Q: What does sX-LDA give for Zn8S5Se2Te in P3m1?
A: The calculated minimum direct band gap is 0.806 eV.

Task: estimate the HSE12s result for carbon diselenide in P4₂/mnm.
Answer: calculated minimum direct band gap 2.990 eV

Task: estimate the HSE06 result for MoPt₂Se₅Te in Cm (uniaxial strain ∥ [010]: +0.75%).
Answer: calculated minimum direct band gap 0.483 eV

Q: What does HSE06 give for ordered ZnSe₀.₂Te₀.₈ in Cm (uniaxial strain ∥ [001]: +3%)?
A: The calculated minimum direct band gap is 1.934 eV.

Q: What does TASK give for scandium phosphate in P6₂22?
A: The calculated minimum direct band gap is 6.613 eV.

Q: What does PBEsol give for ZnIn₄As₄S in R3m (at the lattice parameters of ZnGa₄As₄S) (remark: doubtful: the gap is so narrow that the bands may be crossed or inverted)?
A: The calculated minimum direct band gap is 0.079 eV.

Task: estimate the LDA result for Hg4PbSe4Te in Imm2 (remark: doubtful: the gap is so narrow that the bands may be crossed or inverted).
Answer: calculated minimum direct band gap 0.040 eV

Task: estimate the HSE06 result for Ba₂MgAs₂ in Ibam.
Answer: calculated minimum direct band gap 1.309 eV